DFT results

| crystal | symmetry | case | method | remark | lattice thermal conductivity κL at room temperature for a boundary mean free path of 20 nm [W m⁻¹ K⁻¹] | lattice thermal conductivity κL at room temperature for a boundary mean free path of 100 nm [W m⁻¹ K⁻¹] | lattice thermal conductivity κL at room temperature for a boundary mean free path of 1000 nm [W m⁻¹ K⁻¹] |
|---|---|---|---|---|---|---|---|
| 4H-SiC | P63mc | interstitial Ti, 4H polytype, charge +2, 2 unpaired electrons, no free-carrier scattering, 1e20 defects/cm³, averaged over directions | HSE06 (partly with r²SCAN force constants) + T-matrix and Boltzmann transport | the same calculation in r2SCAN missed its lab check on dopants that give free carriers; the defect's scattering is probably a little low; leaves out scattering by the defect's spin or reorientation; from a small supercell, whose images affect the defect strongly | 23.5 | 50.3 | 105 |